PBEsol at r2SCAN's lattice predicts that a nearest-neighbor C_O–Zr_Al pair in sapphire (Al2O3) (charge +1, C1 symmetry, local vibrational mode: the only one) (remark: its lab check passed, but had no case like this; may lie within the host's longitudinal optical band) has a harmonic vibrational frequency (80-site supercell, single k-point) of 923 cm-1.

r²SCAN predicts that a nearest-neighbor B_C–Mg_C pair in cubic diamond (C) (charge -1, C3v symmetry, local vibrational mode: the only one, 2-fold degenerate) has a wave number within the harmonic approximation of 1395 cm-1, a harmonic mode frequency computed with fewer finite displacements for comparison across exchange-correlation functionals of 1406 cm-1 and an ω_harm (defect B: ¹¹B → ¹⁰B) of 1419 cm-1.

r2SCAN+rVV10 predicts that the band of the O-H stretch of hydrogen-bonded OH bonded to Ga (one mode per cell) at the reacting site after the step O-H* + Si(OEt)4 → O-Si(OEt)3* + EtOH on a-InGaZnO4 with 6.9 surface OH sites per nm² (1.2 nm² surface cell) (remark: such values missed their lab check in r2SCAN+rVV10; one small patch, and a learned potential made the glass; the product may have lower forms) has a wave number (harmonic) of 3636 cm-1 and a harmonic wavenumber after deuteration (H → D) of 2648 cm-1.

GGA-PBEsol gives the band of the skeletal bend at CH bonded to two C and O (mixed with the skeletal bend at Al bonded to C and three O; rock of CH3 bonded to C; one mode per cell) at the reacting site after the step O-SiMe3* + AlMe2(OiPr) → O-AlMe(OiPr)* + SiMe4 (earlier: SiMe3(NMe2) binds at O-H and loses NMe2 as HNMe2) on α-cristobalite SiO2(101) with 4.9 single silanols per nm² (1.6 nm² cell) (remark: such values missed their lab check in r2SCAN+rVV10; the product may have lower forms) a wave number (harmonic) of 419 cm-1.